First-principles data

Indium substituting for zinc (In_{Zn}) in ordered Mg0.5Zn0.5O (Pmc2_1) (alloy with an ordered atomic arrangement) was studied in r2SCAN meta-GGA, where its r_min(In–O), charge state q = +1 equals 2.05 angstrom and its magnitude of the In displacement from its lattice site for defect charge +1 equals 0.05 angstrom.
Within HSE06 hybrid DFT, indium substituting for tantalum (In_{Ta}) in Aurivillius-phase Ta2Bi2SrO9 (Cmc2_1) is found to have a r_min(In–O), charge state q = 0 of 2.08 angstrom, a magnitude of the In displacement from its lattice site for defect charge 0 of 0.10 angstrom, a r_min(In–O), charge state q = -2 of 2.07 angstrom and a magnitude of the In displacement from its lattice site for defect charge -2 of 0.05 angstrom.